formula, space group, method, remark, ΔE_mix vs. Cm Y2Sc3AlN6 and Cm In2Sc3AlN6 [meV/atom]
AlInN6Sc3Y, Cm, PBE, doubtful: it includes the strain energy of another functional's geometry, -6.344